Task: estimate the DFT-HSE06 result for Al2BAs3 in I-4m2 (-1.5% biaxial strain in the (001) plane).
Answer: computed energy gap 1.48 eV